Computed values

Q: What does DFT-PBEsol give for Pb₃Sn₂Se₃S₂ in Cm?
A: The formation energy is -0.50 eV/atom.

Task: estimate the DFT-PBE result for Cd₂SSe in P3m1.
Answer: formation energy -0.62 eV/atom

Q: What does PET-OMat-S (machine-learned potential) give for a nanosheet of Mo₃WTe₈?
A: The formation energy is -0.22 eV/atom.

Task: estimate the PET-OMat-S (machine-learned potential) result for a sheet of Bi4Se3Te3 in P2/m (1 layer) (remark: doubtful: it includes the strain energy of another functional's geometry).
Answer: formation energy -0.30 eV/atom

Task: estimate the DFT-PBEsol result for a sheet of GeTiO3.
Answer: formation energy -2.35 eV/atom

Task: estimate the DFT-PBEsol result for HfZrH₄ in C2/m (remark: doubtful: it includes the strain energy of another functional's geometry).
Answer: formation energy -0.63 eV/atom

Q: What does PET-OMat-S (machine-learned potential) give for TaMo₂WCN₃ in P3m1?
A: The formation energy is -0.49 eV/atom.

Task: estimate the PET-OMAD-S (machine-learned potential) result for Mg4AlInB12 in Immm.
Answer: formation energy 0.01 eV/atom

Task: estimate the DFT-PBE result for AlCu in C2/m.
Answer: formation energy -0.13 eV/atom
In experiments on AlCu (η2, C2/m), the formation enthalpy is -39.9 kJ/mol.

Q: What does DFT-r2SCAN give for LuScTaNbO₈ in P2 (remark: doubtful: it includes the strain energy of another functional's geometry)?
A: The formation energy is -3.47 eV/atom.

Q: What does DFT-PBE give for HfZrSiGeO₈ in P2?
A: The formation energy is -2.63 eV/atom.

Task: estimate the PET-OMat-S (machine-learned potential) result for Sb₄SeTe₅ in Cm.
Answer: formation energy -0.15 eV/atom